Calculated properties

1. Rb2Pd4U6S17 in P4/mnc: r2SCAN meta-GGA shortest Pd–S bond length 2.35 angstrom, shortest U–S bond length 2.69 angstrom, shortest Rb–S bond length 3.33 angstrom
2. FrCe2Br8 in P-1: r2SCAN+U magnitude of the Ce spin magnetic moment with spin-orbit coupling 0.57 Bohr magnetons, total spin moment M_spin with spin–orbit coupling (SOC) 0.98 μB per formula unit
3. SrAgTeF in P4/nmm: r2SCAN meta-GGA energy separation between the two highest valence bands 0.00 eV
4. NiRhPt2 in P4/mmm: r2SCAN meta-GGA G 105 GPa, Young's modulus 276 GPa, Poisson's ratio 0.31, D_calc 16.5 g/cm^3, bulk modulus (K) 242 GPa, Ranganathan–Ostoja-Starzewski anisotropy index 0.54
5. Sc2ZrPd4Si4 in Immm: r2SCAN meta-GGA free-carrier plasma frequency 2.95 eV, RMS Fermi velocity 2.93 ×10⁵ m/s, ρ·λ 18.5 ×10⁻¹⁶ Ω m², ωp,min 2.44 eV, Drude plasma energy (maximum over directions) 3.35 eV, ρ0λ along the best axis 16.0 ×10⁻¹⁶ Ω m²
6. PuFeZn2H8 in P-3m1: HSE06 hybrid DFT calculated band gap in one spin channel 3.37 eV
7. LaRh2Al9 in I41/amd: r2SCAN meta-GGA La 5d partial density of states at the Fermi level per eV per La atom 0.61, La 4f partial density of states at the Fermi level per eV per La atom 0.18, Rh 4d partial density of states at the Fermi level per eV per Rh atom 0.28, Al 3p partial density of states at the Fermi level per eV per Al atom 0.23
8. Hf4TaRu5 in P4/mmm: r2SCAN meta-GGA average volume per atom 16.6 Å³ per atom
9. ZnTi2O2(PO4)2 in Fdd2: r2SCAN shifted to the HSE06 gap static index of refraction (electronic only) 1.89, high-frequency dielectric constant ε∞ 3.57, refractive index at 589 nm 1.94, Δn (long-wavelength limit) 0.116, birefringence at 589 nm 0.134, V-number 27
10. C10H16CaCuO10 in P-1: r2SCAN+rVV10 total magnetic moment per atom 0.03 μ_B/atom
11. AgOCN (silver cyanate) in P21/m: r2SCAN + SOC spin splitting of the valence band 0.00 meV, α (VB spin splitting) 0.00 eV Å, conduction-band spin splitting Δc 0.00 meV, conduction band spin splitting parameter αc 0.00 eV Å
12. SrCu6Sb2 in P4/mmm: r2SCAN meta-GGA electric field gradient (EFG) Vzz at strontium nuclei 0.61 ×10²¹ V/m², EFG asymmetry parameter η at the Sr site 0.00, magnitude of e²qQ/h at the Sr site 4.48 MHz, highest NQR transition frequency for Sr 0.747 MHz, electric field gradient (EFG) Vzz at antimony nuclei 15.9 ×10²¹ V/m², EFG asymmetry parameter η at the Sb site 0.00
13. Ac2CuOsO8 in P-1: HSE06 hybrid DFT calculated band gap Eg 0.96 eV
14. C7H13ClN2O in P-1: r2SCAN+rVV10 electric field gradient (EFG) Vzz at oxygen nuclei 19.5 ×10²¹ V/m², EFG asymmetry parameter η at the O site 0.70, magnitude of e²qQ/h at the O site 12.1 MHz, highest NQR transition frequency for O 3.36 MHz, electric field gradient (EFG) Vzz at chlorine nuclei -3.02 ×10²¹ V/m², EFG asymmetry parameter η at the Cl site 0.52
15. LaIr2Ga2 in P4/nmm: r2SCAN meta-GGA DOS at EF with SOC 0.43 per eV per atom
16. LaScZn2 in P4/mmm: r2SCAN meta-GGA free-carrier plasma frequency 3.64 eV, RMS Fermi velocity 3.76 ×10⁵ m/s, ρ·λ 15.8 ×10⁻¹⁶ Ω m², ωp,min 3.01 eV, Drude plasma energy (maximum over directions) 3.92 eV, ρ0λ along the best axis 13.6 ×10⁻¹⁶ Ω m²